First-principles data

Compound & Space group & System & Theory & Result \\
\hline
GaAl2PSb2 & Cm & (010) surface, 6.3 Å film & HSE06 & average distance from each atom to its closest neighbor 2.454 Å; distance between the top and bottom atomic planes of the slab 4.811 Å; minimum interatomic distance 2.320 Å \\
Br2CaHg & R-3m & (11-20) slab, t_film = 10.4 Å & HSE06 & average distance from each atom to its closest neighbor 2.992 Å; distance between the top and bottom atomic planes of the slab 8.723 Å; minimum interatomic distance 2.742 Å \\
BiIn2NiPd & P3m1 & (11-20) slab, t_film = 8.9 Å & r2SCAN & average distance from each atom to its closest neighbor 2.665 Å; distance between the top and bottom atomic planes of the slab 7.100 Å; minimum interatomic distance 2.574 Å \\
MoNi5 & Cmmm & (1 0 0) slab, t_film = 3.6 Å & r2SCAN & average distance from each atom to its closest neighbor 2.380 Å; distance between the top and bottom atomic planes of the slab 1.917 Å; minimum interatomic distance 2.352 Å \\
AlMo & - & thin (100)-oriented layer, thickness of about 8 Å, with substitution of the outermost Al by Pt & PBEsol & average distance from each atom to its closest neighbor 2.478 Å; thickness t measured between outermost atomic centres 6.202 Å; substituent–host NN distance in the slab 2.437 Å \\
Ca4MgSr & P4/mmm & (1 0 1) slab, t_film = 11.6 Å & r2SCAN & average distance from each atom to its closest neighbor 3.659 Å; distance between the top and bottom atomic planes of the slab 10.39 Å; minimum interatomic distance 3.338 Å \\
PRbZn & P63/mmc & (11-20) slab, t_film = 6.1 Å & HSE06 & average distance from each atom to its closest neighbor 2.620 Å; distance between the top and bottom atomic planes of the slab 4.943 Å; minimum interatomic distance 2.208 Å \\
Ge2PdSrZn & I-4m2 & (1 0 0) slab, t_film = 6.4 Å & r2SCAN & average distance from each atom to its closest neighbor 2.631 Å; distance between the top and bottom atomic planes of the slab 4.729 Å; minimum interatomic distance 2.455 Å \\
CuFeZr3 & C2/m & (1 0 0) slab, t_film = 7.8 Å & r2SCAN & average distance from each atom to its closest neighbor 2.501 Å; distance between the top and bottom atomic planes of the slab 6.876 Å; minimum interatomic distance 2.282 Å \\
Ti7Sn4 & R-3m & (10-11) surface, 9.5 Å film & r2SCAN & average distance from each atom to its closest neighbor 2.756 Å; distance between the top and bottom atomic planes of the slab 8.049 Å; minimum interatomic distance 2.714 Å \\
CaCuLaNi & Amm2 & (1 1 0) slab, t_film = 4.3 Å & r2SCAN & average distance from each atom to its closest neighbor 2.613 Å; distance between the top and bottom atomic planes of the slab 3.286 Å; minimum interatomic distance 2.355 Å \\
LaZnAl & C2/m & (110) surface, 11.8 Å film & r2SCAN & average distance from each atom to its closest neighbor 2.758 Å; distance between the top and bottom atomic planes of the slab 10.37 Å; minimum interatomic distance 2.494 Å \\
AsGaMg & C2 & (1 0 0) slab, t_film = 7.4 Å & HSE06 & average distance from each atom to its closest neighbor 2.522 Å; distance between the top and bottom atomic planes of the slab 6.311 Å; minimum interatomic distance 2.456 Å \\
C2NbSi & Pmn21 & (1 0 0) slab, t_film = 9.5 Å & r2SCAN & average distance from each atom to its closest neighbor 1.904 Å; distance between the top and bottom atomic planes of the slab 8.070 Å; minimum interatomic distance 1.806 Å \\
Ta4Ru5Zn & P4/mmm & (110) surface, 6.7 Å film & r2SCAN & average distance from each atom to its closest neighbor 2.607 Å; distance between the top and bottom atomic planes of the slab 4.935 Å; minimum interatomic distance 2.538 Å \\
O8Pb2Ti3 & C2/m & (1 1 0) slab, t_film = 16.0 Å & HSE06 & average distance from each atom to its closest neighbor 1.947 Å; distance between the top and bottom atomic planes of the slab 14.09 Å; minimum interatomic distance 1.726 Å \\